First-principles data

Compound; Symmetry; System; Method; Remark; Spin population summed over all Au atoms [electrons]; Spin population summed over all O atoms [electrons]; Spin population summed over all Zr atoms [electrons]
monoclinic ZrO2; P21/c; Au on Zr's site, charge 0, spin 1/2, about C1 symmetry; DD-PBE0 on HSE06 geometries; this charge is never the stable one; 0.01; 1.02; -0.03